{"compound": "bulk AlF3", "space_group": "R-3c", "system": "etch reaction AlF3(s) + CH3COOH(g) → AlF2(CH3COO)(g) + HF(g)", "method": "r2SCAN+rVV10", "overall reaction energy, normalized per atom removed [eV]": 2.93}
{"compound": "fluorinated monoclinic HfO2(-111), with 18.3 F per nm²", "system": "reaction Hf* + 4 F* + NH3(g) → Hf vacancy + HfF4(NH3)(g) at a top Hf atom (originally bonded to 6 F; already out on the surface, 6.3 Å from its lattice site), in a rebuilt form of the surface, 1.31 nm² cell", "method": "RPBE//r2SCAN+rVV10", "remark": "not checked against measurements; the surface has many rebuilt forms, and lower ones may exist; the surface is metastable, as it has a lower form", "overall reaction energy, normalized per atom removed [eV]": 0.17}